1. Zr8Ir3Rh3Co2 in Cm: DFT (LDA) (remark: doubtful: it includes the strain energy of another functional's geometry) formation energy from the elements -0.71 eV atom⁻¹
2. SnZnTe2 in P6_3mc, freestanding sheet, 2L: HSE06+D3(BJ) calculated direct band gap 1.082 eV